Simulation summary

formula, symmetry, functional, transverse sound velocity v_t of the polycrystalline aggregate [km/s], Debye characteristic temperature from elastic data [K]
Al3GaS2Se4, "Cm, No. 8", MACE-MPA-0 (machine-learned potential), 1.720, 189.2